Simulation summary

N_C in manganese zinc carbide (Mn₂ZnC) (R-3m, no. 166) (1/7 substitution) was studied in PBEsol, where its density of states within about 0.4 eV of the Fermi level equals 0.657 states/eV per atom, its spin polarisation near the Fermi level equals -0.57 % and its largest spin moment on one atom equals 1.894 μB.
Cd_Al in MoSi2-type Au₂Al (I4/mmm, no. 139) (1/16 substitution) was studied in HSE06, where its substitution energy equals 0.8 eV.
Cd_Cu in L12 AuCu₃ (Pm-3m, no. 221) (1/24 substitution) was studied in LDA (remark: doubtful), where its density of states within about 0.4 eV of the Fermi level equals 0.277 states/eV per atom.
Within SG4, Ti5NbC2N4 (P3m1) is found to have a density of states within about 0.4 eV of the Fermi level of 0.345 states/eV per atom.
Within PBEsol, Se substituting for I in AgFeI4 (I-4) (25% Se) (remark: not the ground state) is found to have a lattice constant a of 5.874 Å, a lattice constant c of 10.91 Å, a mean distance from the doped site to its 2 nearest neighbours of 2.358 Å and a change in volume per atom of -14.71 %.
Vac_Hf⁰ (5-fold site) in Hf₂BN (Cmcm, no. 63) (32-atom simulation cell, with respect to the elemental phases) was studied in r2SCAN, where its formation energy equals 2.2 eV.
Within HSE06, LaOH (R-3m, no. 166) is found to have a volume of 16 Å³/atom.
Within optB88-vdW, Hf₂TiSiC₄(11-20) (P3m1, no. 156) (thickness t = 5.1 Å) is found to have an ionization potential of 3.1 eV.